A defect pair of a vacant silicon site and nitrogen on the carbon site in 4H-SiC (4H polytype, charge -2, C1 but nearly Cs symmetry, atom: the defect's N, with 3 Si as neighbours) was studied in PBEsol at r2SCAN's lattice, where its Einstein frequency along the stiffest axis (all other atoms fixed) equals 758 1/cm.
Within r2SCAN, C on Al's site next to a vacancy of Al in alpha-Al2O3 (space group R-3c) (charge -3, C3 symmetry, atom: the defect's C, with 3 O as neighbours) is found to have an Einstein frequency along the stiffest axis (all other atoms fixed) of 990 1/cm, a second-highest vibrational wavenumber from the single-atom partial Hessian (all other atoms frozen) of 988 1/cm and a lowest vibrational wavenumber from the single-atom partial Hessian (all other atoms frozen) of 662 1/cm.
Within r2SCAN, As on Si's site next to C on Si's site in diamond cubic Si (space group Fd-3m) (charge -1, C3v symmetry, atom: the defect's C, with 3 Si as neighbours) is found to have an Einstein frequency along the stiffest axis (all other atoms fixed) of 721 1/cm, a second-highest vibrational wavenumber from the single-atom partial Hessian (all other atoms frozen) of 704 1/cm and a lowest vibrational wavenumber from the single-atom partial Hessian (all other atoms frozen) of 305 1/cm.
A defect pair of fluorine on the oxygen site and aluminum on the silicon site in alpha-quartz SiO2 (space group P3221) (charge 0, C1 symmetry, atom: the defect's Al, with 3 O and 1 F as neighbours) was studied in RPBE at r2SCAN's lattice, where its Einstein frequency along the stiffest axis (all other atoms fixed) equals 632 1/cm.
Within HSE06 at r2SCAN's lattice, an oxygen-on-nitrogen antisite defect in sinoite (Si2N2O) (charge +1, C1 symmetry, atom: the defect's O, with 3 Si as neighbours) is found to have an Einstein frequency along the stiffest axis (all other atoms fixed) of 658 1/cm.
Within r2SCAN, a defect pair of phosphorus on the silicon site and carbon on the nitrogen site in beta-Si3N4 (space group P63/m) (charge +1, Cs symmetry, atom: the defect's P, with 3 N and 1 C as neighbours) is found to have an Einstein frequency along the stiffest axis (all other atoms fixed) of 626 1/cm, a second-highest vibrational wavenumber from the single-atom partial Hessian (all other atoms frozen) of 613 1/cm and a lowest vibrational wavenumber from the single-atom partial Hessian (all other atoms frozen) of 589 1/cm.
Within RPBE at r2SCAN's lattice, phosphorus on the oxygen site in baddeleyite-type HfO2 (charge +1, at a 3-fold site of O, C1 symmetry, atom: the defect's P, with 1 O and 3 Hf as neighbours) is found to have an Einstein frequency along the stiffest axis (all other atoms fixed) of 469 1/cm.
Within r2SCAN, interstitial H next to interstitial O in monoclinic ZrO2 (space group P21/c) (charge -1, C1 symmetry, atom: the defect's O, with 1 H, 3 Zr and 6 O as neighbours) is found to have an Einstein frequency along the stiffest axis (all other atoms fixed) of 969 1/cm, a second-highest vibrational wavenumber from the single-atom partial Hessian (all other atoms frozen) of 563 1/cm and a lowest vibrational wavenumber from the single-atom partial Hessian (all other atoms frozen) of 419 1/cm.
A defect pair of lithium at an interstitial site and lithium on the gallium site in gallium nitride GaN (charge -1, Cs symmetry, atom: the defect's Li with the longer distance to its nearest N, with 5 N, 1 Li and 4 Ga as neighbours) was studied in r2SCAN (remark: further local modes may be missing), where its Einstein frequency along the stiffest axis (all other atoms fixed) equals 590 1/cm, its second-highest vibrational wavenumber from the single-atom partial Hessian (all other atoms frozen) equals 451 1/cm and its lowest vibrational wavenumber from the single-atom partial Hessian (all other atoms frozen) equals 377 1/cm.
Within r2SCAN, hydrogen at an interstitial site in ordered Hf0.5Zr0.5O2 (space group Pc) (polar orthorhombic phase, Hf and Zr in alternate (001) planes, charge +1, C1 symmetry, atom: the defect's H, with 1 O, 1 Zr and 1 Hf as neighbours) is found to have an Einstein frequency along the stiffest axis (all other atoms fixed) of 3467 1/cm, a second-highest vibrational wavenumber from the single-atom partial Hessian (all other atoms frozen) of 940 1/cm and a lowest vibrational wavenumber from the single-atom partial Hessian (all other atoms frozen) of 790 1/cm.
Within r2SCAN, a defect pair of hydrogen at an interstitial site and a vacant nitrogen site in aluminum nitride AlN (charge +2, C3v symmetry, atom: the defect's H, with 3 Al as neighbours) (remark: the H fills the vacancy) is found to have an Einstein frequency along the stiffest axis (all other atoms fixed) of 918 1/cm, a second-highest vibrational wavenumber from the single-atom partial Hessian (all other atoms frozen) of 915 1/cm and a lowest vibrational wavenumber from the single-atom partial Hessian (all other atoms frozen) of 852 1/cm.
Within PBEsol at r2SCAN's lattice, a defect pair of the oxygen self-interstitial and zirconium on the gallium site in monoclinic Ga2O3 (charge +1, at a 6-fold site of Ga and a 3-fold site of O, C1 symmetry, atom: the defect's O, with 1 O, 1 Ga and 1 Zr as neighbours) (remark: the structure may be metastable in r2SCAN) is found to have a highest single-atom vibrational wavenumber in a 80-site cell with one k-point and all other atoms frozen of 529 1/cm.
Within r2SCAN, a defect pair of zinc on the indium site and nitrogen on the oxygen site in bixbyite In2O3 (space group Ia-3) (charge +1, C1 symmetry, atom: the defect's N, with 1 O, 1 Zn and 2 In as neighbours) is found to have an Einstein frequency along the stiffest axis (all other atoms fixed) of 753 1/cm, a second-highest vibrational wavenumber from the single-atom partial Hessian (all other atoms frozen) of 417 1/cm and a lowest vibrational wavenumber from the single-atom partial Hessian (all other atoms frozen) of 345 1/cm.